Computed values

compound, symmetry, case, theory, remark, direction-averaged hole mass m_h (harmonic mean) [m₀]
C5H9NSe3S, "P1, #1", -, MVS, doubtful, 7.972
Cs2ScI5, "P4/mmm, #123", +0.75% strain applied along the [001] axis, MS-PBEl, doubtful, 1.245
CaInAlSe4, I-4, +2% biaxial strain in the (100) plane, PBEsol, doubtful, 1.079
C5H5FIN, P21/m, at 4.5 GPa, HSE06+D3, doubtful, 1.333
LiAgAl2Se4, "I-42m, #121", -, HSE03, doubtful, 0.995
MgCdZn2O4, "I-4m2, #119", -, PBEsol, doubtful: the gap is so narrow that the bands may be inverted, 0.683
YbHOSe, "P21/m, #11", -, r²SCAN, doubtful, 0.778
Na2ZnSnSSe3, "Cm, #8", -, HSE06, doubtful, 0.865